Simulation summary

| formula | functional | DFT-calculated bandgap E_g of the ZrBeSi-type polymorph [eV] |
|---|---|---|
| half-Heusler YNiSb | the relaxation of a second structure type (r2SCAN) | 0.00 |